PBEsol gives LaAuGa2 (C2/m) an average volume per atom of 21.4 A^3/atom.
PBEsol predicts that an As atom occupying a Se lattice site (next to 3 Cd and 1 Mg) in ordered Mg₀.₁₂₅Cd₀.₇₅Zn₀.₁₂₅Se (I4̄m2) (1 in 16) (remark: doubtful) has a net magnetic moment of the simulation cell (spin only) of 0.985 Bohr magnetons and a largest on-site spin moment of 0.297 Bohr magnetons.
PBEsol gives Pd₃Cd (P6₃/mmc) an elastic stiffness coefficient c33 of 270.0 GPa, an elastic stiffness coefficient c44 of 36.96 GPa, a Poisson's ratio (Voigt–Reuss–Hill average) of 0.380, a polycrystalline longitudinal sound velocity of 4.401 km/s, a transverse sound velocity vt of the polycrystalline aggregate of 1.934 km/s and an elastic-constant Debye temperature TD of 260.6 K.
r2SCAN gives neutral antisite Ge on the Pd sublattice in Sc₂Pd₂Ge₃ (P2₁/m) (28-atom cell, from the pure elements) an E_f of 1.98 eV.
SOGGA predicts that a neutral vacancy on the Pt sublattice (site 1 of 4) in TaPt₉Cu₂ (P4/mmm) (24-atom cell) has a near-Fermi-level density of states (DOS, window half-width ≈ 0.4 eV) of 0.891 states/eV per atom.
r2SCAN predicts that a Ni₈Te(001) slab (I4/mmm) (3.6 Å film) has an average distance from each atom to its closest neighbor of 2.402 Å, a film thickness measured between the outermost atomic centers of 2.833 Å and a shortest interatomic distance of 2.351 Å.
r2SCAN gives Ti₃Co₃Ni₂Al₂ (C2/m) a formation energy from the elements of -0.48 eV per atom.
r2SCAN gives a Ge atom occupying an Al lattice site (site 1 of 3) in WAl₅ (P6₃22) (1 in 40) a near-Fermi-level density of states (DOS, window half-width ≈ 0.4 eV) of 0.191 states/eV per atom.
HSE06 predicts that a ZrPtSi(101̄0) slab (P6₃mc) (3.6 Å film) has an electron work function of 4.67 eV.
r2SCAN predicts that a neutral N vacancy (site 1 of 5) in In4GaN5 (R3m) (30-atom cell) has a mean radial shift ⟨Δr⟩ of the defect's first neighbours (negative if inward) of -0.078 Å and a maximum host-atom displacement of 0.091 Å.
HSE06 predicts that a Mg₂TaPt₃(101) slab (P4/mmm) (11.1 Å film) has a near-Fermi-level density of states (DOS, window half-width ≈ 0.2 eV) of 0.350 states/eV per atom.
rev-vdW-DF2 gives SnZnSe2 (Pmn21) an a-axis length of 4.207 Å, a lattice constant b of 11.82 Å, a unit-cell edge length c of 4.223 Å, a calculated density of 5.409 g/cm3, an average distance from each atom to its closest neighbor of 2.647 Å and an avg. distance from Se to its 4 NNs of 2.738 Å.
vdW-DF gives a La₃Cr₂N₆(101) slab (I4/mmm) (11.2 Å film) (remark: doubtful) a largest on-site spin moment of 1.260 Bohr magnetons.
PBEsol predicts that a Ba₄PdAu(001) slab (C2/c) (6.4 Å film) has an electron work function of 2.40 eV.
N12-SX predicts that an ordered In₀.₂₅Al₀.₇₅As(112̄0) slab (P3m1) (8.2 Å film) has an ionization potential (IP) of 5.64 eV.
r2SCAN gives La3Rh2 (R-3) a near-Fermi-level density of states (DOS, window half-width ≈ 0.4 eV) of 0.788 states/eV per atom.
r²SCAN+D3(BJ) gives NbTe₅ (Cmcm) an a-axis length of 3.809 Å, a lattice constant b of 14.40 Å and a unit-cell edge length c of 13.88 Å.
r2SCAN predicts that a Si atom occupying a Ga lattice site in Mg₈Ga (I4/mmm) (1 in 8) has a near-Fermi-level density of states (DOS, window half-width ≈ 0.4 eV) of 0.356 states/eV per atom.
HSE06 gives a La₂AlSi(100) slab (P2₁/m) (17.5 Å film) an electron work function of 3.55 eV.
HSE06 gives a ZrNi₂Ge₃(101) slab (I4/mmm) (7.7 Å film) a computed energy band gap of 0.00 eV.
HSE06 predicts that Lu2TlF7 (Cmmm) has an average volume per atom of 16.8 A^3/atom.
MS-PBEl gives a neutral Sr vacancy in Sr2RuRhGe2 (P-4m2) (24-atom cell, from the pure elements) (remark: doubtful: it includes the strain energy of another functional's geometry) an E_f of 1.73 eV.
r2SCAN gives CdSn₄Se₅ (I4/mmm) a near-Fermi-level density of states (DOS, window half-width ≈ 0.2 eV) of 0.032 states/eV per atom.
r2SCAN predicts that an In atom occupying a Cd lattice site in CdZn₂S₃ (Imm2) (1 in 5) has an a-axis length of 3.900 Å, a lattice constant b of 11.86 Å, a unit-cell edge length c of 5.599 Å, an average distance from the dopant site to its 4 nearest neighbors of 2.627 Å and a relative change in volume per atom of 1.222 %.